Simulation summary

Compound & Space group & Case & Functional & Remark & Result \\
\hline
cubic Al$_8$Pt$_7$Ru & Pm$\bar{3}$m & - & PBEsol & doubtful & average DOS within approximately ±0.4 eV of the Fermi level 0.402 states/eV per atom; energy relative to the composition-weighted average of RuAl and PtAl in their Pm$\bar{3}$m forms -16.49 meV/atom \\
orthorhombic Al$_2$Fe$_5$Si & Fmmm & In-on-Si substitution (InSi), on 1 of 4 sublattice sites & TM & - & average DOS within approximately ±0.4 eV of the Fermi level 0.715 states/eV per atom; total spin moment m$_s$ of the cell 0.021 μ_B; maximum spin magnetic moment on a single atom 2.113 μ_B \\